First-principles data

SnPd3Sr2 (space group R-3m, No. 166)
functional: r2SCAN meta-GGA
reflectivity (450 nm): 46 %
reflectivity (550 nm): 57 %
reflectivity (633 nm): 62 %
reflectivity (650 nm): 63 %

AgSrSi2 (space group Cmcm, No. 63)
functional: r2SCAN meta-GGA
reflectivity (450 nm): 40 %
reflectivity (550 nm): 42 %
reflectivity (633 nm): 44 %
reflectivity (650 nm): 43 %

SnPtSm (space group Pnma, No. 62)
functional: r2SCAN meta-GGA
reflectivity (450 nm): 41 %
reflectivity (550 nm): 41 %
reflectivity (633 nm): 49 %
reflectivity (650 nm): 50 %

Mo3V8Nb (space group P3m1, No. 156)
functional: r2SCAN meta-GGA
reflectivity (450 nm): 61 %
reflectivity (550 nm): 62 %
reflectivity (633 nm): 61 %
reflectivity (650 nm): 61 %